{"compound": "ordered In0.5Ga0.5Te", "space_group": "I222, No. 23", "system": "(001) in-plane biaxial strain of -4.5%, no out-of-plane cell relaxation", "method": "PBE", "average nearest-neighbor distance [Å]": 2.856, "shortest Te nearest-neighbour distance [Å]": 2.672, "maximum distance from Te to its first-shell neighbors [Å]": 2.820}
{"compound": "CdZnO2", "space_group": "Cm", "system": "+1.5% biaxial strain in the (001) plane, other dimensions held", "method": "PBE", "average nearest-neighbor distance [Å]": 2.090, "shortest O nearest-neighbour distance [Å]": 2.022, "maximum distance from O to its first-shell neighbors [Å]": 2.286}
{"compound": "Hf2ZrSiO8", "space_group": "Pmm2, No. 25", "system": "lattice fixed to that of Hf2ZrTiO8", "method": "PBEsol", "average nearest-neighbor distance [Å]": 2.000, "⟨d⟩ from the Si site to its 4 NNs [Å]": 1.939}
{"compound": "sodium indate", "space_group": "R-3m, No. 166", "system": "+2% strain along the [11-20] axis, no transverse cell relaxation", "method": "PBEsol", "average nearest-neighbor distance [Å]": 2.265, "shortest In nearest-neighbour distance [Å]": 2.206, "maximum distance from In to its first-shell neighbors [Å]": 2.228}